Simulation summary

formula; space group; case; theory; remark; BSE absorption cross-section at the first N K-edge peak [Mb]
Al6C3N2; R-3m; -; the Bethe-Salpeter equation for an X-ray absorption spectrum (on r2SCAN's bands); -; 1.79
wurtzite-derived orthorhombic ZnSnN2; Pna2_1; element: N, site: N2; the Bethe-Salpeter equation for an X-ray absorption spectrum (on r2SCAN's bands); at one of N's 2 sites; 2.05
perovskite LaWN3; -; -; the Bethe-Salpeter equation for an X-ray absorption spectrum (on r2SCAN's bands); -; 1.83
ZnHfN2; P3m1; -; the Bethe-Salpeter equation for an X-ray absorption spectrum (on r2SCAN's bands); at one of N's 2 sites; 1.54
CuN3; I4_1/amd; -; the Bethe-Salpeter equation for an X-ray absorption spectrum (on r2SCAN's bands); at one of N's 2 sites; 5.28
GaAlN2; P3m1; -; the Bethe-Salpeter equation for an X-ray absorption spectrum (on r2SCAN's bands); at one of N's 2 sites; 2.71
SiNCl; Pca21; -; the Bethe-Salpeter equation for an X-ray absorption spectrum (on r2SCAN's bands); -; 4.11